Computed values

RPBE on r2SCAN+rVV10 geometries run on In adatom on free-standing 1H-WSe2 monolayer with a W monovacancy (remark: the same calculation in r2SCAN+rVV10 missed its lab check) finished: energy relative to an adatom on the pristine sheet (at its deepest site) = -2.35 eV, energy relative to an adatom on the pristine sheet (at the transition state for passing through) = -1.04 eV
r2SCAN on HSE06 geometries run on diamond cubic Si [Fd-3m], Au on Si's site next to Ga on Si's site, charge 0, spin 1, about C3v symmetry, nucleus: Si with 4 Si at 2.36 to 2.37 Å, 5.82 Å from the atom with the most spin, mean of 3 alike (remark: the ground state is unsure; the isotropic part lacks core polarization) finished: isotropic ²⁹Si hyperfine coupling a = -6.62 MHz, axial ²⁹Si hyperfine coupling b (A∥ = a + 2b) = -1.45 MHz